Pb<sub>3</sub>SiGe<sub>4</sub> (No. 25) by r²SCAN+rVV10 → average DOS within approximately ±0.4 eV of the Fermi level 0.186 states/eV per atom
Au<sub>3</sub>NbTe<sub>4</sub> (No. 215), biaxially strained by -1% in the (110) plane by TM → mean atomic volume 28.9 Å³/atom
hcp elemental cadmium (No. 194) by optPBE-vdW → bulk resistivity × MFP, c direction 11.43 10⁻¹⁶ Ω m²
BaScMg (No. 74) by r²SCAN → formation energy per atom 0.15 eV/atom
ordered InP<sub>0.4</sub>Sb<sub>0.6</sub> (No. 119) by PET-OMat-S+D3(BJ) (machine-learned potential) → Voigt–Reuss–Hill shear modulus 22.92 GPa, Young's modulus (Voigt–Reuss–Hill average) 59.48 GPa, stiffness matrix element C11 87.47 GPa, stiffness matrix element C12 22.13 GPa, stiffness matrix element C13 38.29 GPa, stiffness matrix element C33 67.87 GPa
SrPtP (No. 187) by r²SCAN (remark: without LO-TO splitting) → highest Γ-point phonon frequency 302 1/cm
NOClF4 (I4cm) by PBEsol+D3(BJ) → lowest zone-center optical phonon frequency (negative if imaginary) 43.50 1/cm
Y<sub>2</sub>InGe (No. 38) by SevenNet-0 (machine-learned potential) → Voigt–Reuss–Hill shear modulus 19.51 GPa, Young's modulus (Voigt–Reuss–Hill average) 53.06 GPa, Poisson's ratio (Voigt–Reuss–Hill average) 0.360, speed of sound (longitudinal, polycrystalline) 3.894 km s⁻¹, polycrystalline shear wave velocity 1.823 km s⁻¹, Debye temperature from elastic wave velocities 206.7 K
TiNbWAl (No. 119) by r²SCAN → theoretical E<sub>g</sub> 0.00 eV
HfFeGa<sub>5</sub> (No. 123) by r²SCAN → unit cell dimension a 4.074 Å, c-axis lattice parameter 6.624 Å, crystallographic density D<sub>x</sub> 8.803 g/cm³, average nearest-neighbor distance 2.541 Å, minimum distance from Ga to its nearest neighbors 2.406 Å, maximum distance from Ga to its first-shell neighbors 2.881 Å
dihafnium sulfide (No. 194) by PBEsol → bulk resistivity × MFP, c direction 22.26 10⁻¹⁶ Ω m²
Sn<sub>3</sub>S<sub>2</sub>Te (No. 164) by PBEsol → lowest zone-center optical phonon frequency (negative if imaginary) 11.72 1/cm
MgZn4 (I4/m), on the lattice of MgAl4 by LDA → average DOS within approximately ±0.2 eV of the Fermi level 0.361 states/eV per atom
RbB<sub>2</sub>NbO<sub>6</sub> (No. 148) by r²SCAN+D3(BJ)-ATM (remark: without LO-TO splitting) → highest Γ-point phonon frequency 1225 1/cm
TaNbWMo (No. 216) by PBEsol (remark: without LO-TO splitting) → highest Γ-point phonon frequency 243 1/cm
Sn2PbSiO8 (Cmmm) by PET-OMAD-S (machine-learned potential) → mean atomic volume 11.4 Å³/atom